First-principles data

1. hexagonal Sc6RhTe2 [P-62m], temperature: 1200: PET-OMat, by classical dynamics at 300 K linear CTE at 300 K (MD, universal potential) 14.8 ppm/°C
2. SrRh2B2 [Fddd], temperature: 1600: PET-MAD, by classical dynamics at 300 K linear CTE at 300 K (MD, universal potential) 8.7 ppm/°C